First-principles data

Ag2Ba in P6/mmm / DFT (PBEsol) / formation energy: -0.24 eV per atom
MoTiS2Se2 in P3m1, +3% uniaxial strain parallel to [11-20] / GW (G0W0@PBE) / density of states within about 0.2 eV of the Fermi level: 0.077 states/eV per atom